Computed values

We ran HISS on ScZr$_2$Al$_6$ in P6/mmm, #191 (with the lattice vectors of ScZr$_2$Ga$_6$) and found that its calculated bandgap is 0.0 eV.
We ran PBEsol on ZnYScSSe₃ in P1 (on the lattice of ZnScInSSe3) and found that its calculated bandgap is 1.8 eV.
We ran MS1 on Ba$_2$LaTaO$_6$ in R$\bar{3}$, #148 and found that its formation energy per atom is -3.2 eV/atom.
We ran PBEsol on CoAg$_3$C$_6$P$_6$ in P$\bar{3}$1m, #162 and found that its hole eff. mass (directional harmonic avg.) is 1.482 m₀.
When HfGe$_2$ in P6$_2$22, #180 (with the lattice vectors of TaGe$_2$) is calculated with WC, the density of states within about 0.2 eV of the Fermi energy is 0.353 states/eV per atom.
When In$_5$As$_4$Sb in I$\bar{4}$, #82 (shear strain of +3.6% between the [001] and [110] directions) is calculated with GFN1-xTB (tight binding) (remark: without LO-TO splitting), the highest Γ-point phonon frequency is 228 cm^-1.
We ran rev-vdW-DF2 on γ-InSe in R3m, #160 (under 3 GPa pressure) and found that its atomic volume is 27 A^3/atom.
We ran PBEsol on 2H-Ag ((11$\bar{2}$0) in-plane biaxial strain of +2%) (remark: without LO-TO splitting) and found that its highest Γ-point phonon frequency is 155 cm^-1.
When Sr$_2$Zn$_3$CdO$_6$ in C2, #5 is calculated with PBEsol, the electron effective mass is 0.25 m₀.
We ran HSE06 on ScTiRh in P4/nmm, #129 (with the lattice vectors of ScTiCu) and found that its density of states within about 0.2 eV of the Fermi energy is 0.408 states/eV per atom.
When PtZnAu$_2$ in I4/mmm, #139 is calculated with r2SCAN, the atomic volume is 16 A^3/atom.
When Ti2RuAl in Immm is calculated with MACE-MPA-0 (machine-learned potential), the frequency of the lowest Γ-point optical mode (negative values denote imaginary frequencies) is 160.7 cm^-1.